Calculations on Ba3Ni3As4 in Fmmm with r²SCAN yield a mean atomic volume of 24.6 Å3/atom.

Calculations on CoTiO3 in R-3 with r2SCAN+U yield a calculated direct band gap of 2.91 eV.

Calculations on a (101̄1)-oriented ThHf₂Fe₉ surface in R3̄m, no. 166 with r²SCAN yield a specific surface energy of 2.29 J/m2.

With r²SCAN, we obtain for Sr3Y2Ge3O12 in Ia-3d a net spin moment of 0.00 Bohr magnetons per atom.

Calculations on β-TaON in P2₁/c, no. 14 with r2SCANh yield a calculated electronic band gap of 3.07 eV. When it is measured, the band gap is 2.5 eV.

With r2SCAN+U+rVV10, we obtain for BiCo₂GaO₅ in P2₁/c, no. 14 a D_calc of 6.75 g/cm3 and an energy above the lowest-energy combination of other phases of 69 meV atom⁻¹.

Calculations on PtZrIrS₅ in P1̄, no. 2 with r2SCAN+rVV10 yield a net spin moment of 0.00 Bohr magnetons per atom.

Calculations on PtSi3 in Im-3 with r²SCAN yield a D_calc of 6.38 g/cm3, an energy above the lowest-energy combination of other phases of 205 meV atom⁻¹, a cohesive energy of 5.06 eV per atom and a N(E_F) of 0.54 per eV per atom.

Calculations on Mn₄AlSnGe in C2/m, no. 12 with r²SCAN yield a mean atomic volume of 16.1 Å3/atom.

With r2SCAN+rVV10, we obtain for TiSn₃Sb₅ in C2/m, no. 12 (remark: the magnetic order is undecided) a maximum magnetic moment on an individual atom of 0.48 μ_B, a saturation magnetization of 0.00 T, an abs(P(E_F)) of 0.00 % and an energetic preference for ferromagnetism over the lowest-lying alternative ordering of -8 meV per magnetic atom.

Calculations on YPSe₃ in P1̄, no. 2 with r2SCAN+rVV10 yield a mean atomic volume of 25.6 Å3/atom.

Calculations on NiRh₄Bi₅ in P6₃/mmc, no. 194 with r2SCAN+rVV10 yield a mean atomic volume of 20.4 Å3/atom.

With r2SCAN+rVV10, we obtain for LaPtPO in I4/mmm, no. 139 a D_calc of 9.11 g/cm3, an energy above the lowest-energy combination of other phases of 51 meV atom⁻¹, a cohesive energy of 6.33 eV per atom and a N(E_F) of 0.35 per eV per atom.

Calculations on Na₂B₆Se₃ in R3̄c, no. 167 with the RPA on formation and cohesion (on r2SCAN's orbitals) yield a RPA formation energy of -0.39 eV per atom and a RPA atomization energy per atom of 4.27 eV per atom.

Calculations on K2NaLiNb4O8 in P3m1 with r2SCAN+rVV10 yield a net spin moment of 0.00 Bohr magnetons per atom.

Calculations on MoSe₃ in P2₁2₁2₁, no. 19 with r2SCAN+rVV10 yield a D_calc of 5.81 g/cm3, an energy above the lowest-energy combination of other phases of 22 meV atom⁻¹ and a cohesive energy of 4.07 eV per atom.